First-principles data

According to r2SCAN on r2SCAN+rVV10 geometries, a C atom (bonded to 2 H, C and Al, and to Ti of the surface) of intact adsorbed AlEt3 on clean (100)-oriented TiN surface (0.86 nm⁻² coverage) (remark: the hole is probably overscreened in this small cell) has a C Bader charge (core-hole state, incl. hole charge) of -1.31 e and an adsorbate Bader electron gain in the core-hole state (overstates charge transfer) of 0.36.
At the r2SCAN-D4//PBE0-D3(BJ) level, the gas-phase reaction Zn(NEtMe)2 → Zn(NEtMe) + NEtMe (remark: not checked against measurements) shows a bond dissociation enthalpy (BDE) at 298 K of 272.0 kJ/mol.
At the rev-vdW-DF2//PBE0-D3(BJ) level, the gas-phase reaction Al(N(CH3)2)2F → Al(N(CH3)2)(CH3N)F + CH3 (remark: not checked against measurements) shows an enthalpy of reaction at 298 K of 358.9 kJ/mol.
According to HSE06 (partly with r2SCAN force constants) + T-matrix and Boltzmann transport, P on Zn's site in wurtzite ZnO (P63mc) (charge +3, no free-carrier scattering, 1e20 defects/cm³) (remark: the same calculation in r2SCAN missed its lab check on dopants that give free carriers) has a mean phonon-defect scattering rate τ⁻¹ at 1.5 THz from the mass perturbation VM alone of 0.20 ns⁻¹, a mean phonon-defect scattering rate τ⁻¹ at 2 THz from the mass perturbation VM alone of 0.64 ns⁻¹, a mean phonon-defect scattering rate τ⁻¹ at 3 THz from the mass perturbation VM alone of 5.2 ns⁻¹ and a mean phonon-defect scattering rate τ⁻¹ at 4 THz from the mass perturbation VM alone of 17 ns⁻¹.